Ti₄Ni₂As₃ (Amm2, orthorhombic) by r2SCAN -> shear modulus 83 GPa, Young's modulus 212 GPa
NaGeSbTe₃ (P3m1, trigonal) by G0W0 from r²SCAN, before the exciton -> computed fundamental gap from G0W0 without electron–hole interaction 1.26 eV
V4GaSnC2 (P-6m2) by r2SCAN -> E_form -0.5 eV/atom
perovskite BaSnO₃ by r²SCAN+rVV10 -> net magnetization 0.0 Bohr magnetons per atom
Hf₆Fe₁₆Si₇ (Fm3̄m, cubic) by PBEsol+DMFT at 600 K with a fixed double counting -> minimum of the magnetic-ion character at the VBM and at the CBM (DMFT, 0 if gapless or if the gap is set by a wide band) 0.00 %
Fe₇Al (I4/mmm, tetragonal) by r2SCAN -> ρ 7.31 g/cc, formation energy ΔEcp relative to the most competing phases 5 meV/atom, energy of cohesion 4.63 eV/atom, total DOS at the Fermi energy 0.45 per eV per atom
ScFe₃Co₈Ga₄ (R3̄m, rhombohedral) by r2SCAN -> max. atomic moment 2.95 Bohr magnetons, magnetisation μ0M 0.97 T, magnitude of the spin polarization at the Fermi level 16 %, energy of the lowest non-ferromagnetic order relative to the ferromagnetic state 9 meV per magnetic atom
Ti₄Ni₄Ge₇ (I4/mmm, tetragonal) by PBEsol+DMFT at 600 K with a fixed double counting, paramagnetic -> energy gap from paramagnetic DMFT 0.0 eV, mass enhancement m*/m from DFT+DMFT 1.20, DMFT electronic specific heat coefficient per formula unit 26.7 mJ/(mol K²), highest DMFT-calculated instantaneous local moment along the quantization axis 1.65 Bohr magnetons, largest dynamically screened local magnetic moment along a single axis in the paramagnetic phase (DMFT) 0.17 Bohr magnetons
α-K₂AgF₄ by r²SCAN+DMFT at 600 K, paramagnetic -> highest DMFT-calculated instantaneous local moment along the quantization axis 0.95 Bohr magnetons, largest dynamically screened local magnetic moment along a single axis in the paramagnetic phase (DMFT) 0.90 Bohr magnetons, paramagnetic DFT+DMFT gap 3.8 eV
Fe8Ir (I4/mmm), (301) surface by r2SCAN -> work function Φ 4.9 eV
C49 ZrSi₂ by r2SCAN -> bulk modulus B 130 GPa
Mg₄VO₅ (C2/m, monoclinic) by HSE06 -> max. atomic moment 2.19 Bohr magnetons, magnetisation μ0M 0.00 T, energy of the lowest non-ferromagnetic order relative to the ferromagnetic state -148 meV per magnetic atom
Bi₂CoMnO₆ (C2/c, monoclinic) by r²SCAN+U -> E_form -1.5 eV/atom
Th₂AlSi₂ (P4/mbm, tetragonal) by derived from the RPA on the volume (on r²SCAN's orbitals) -> thorium density in the compound from the random-phase approximation 6.87 g/cc
M'-ErTaO₄ by r2SCAN -> ρ 9.53 g/cc, formation energy ΔEcp relative to the most competing phases -69 meV/atom
Ga₂Se₂S (Imm2, orthorhombic) by r²SCAN+rVV10 -> cell volume per atom 24 Å³/atom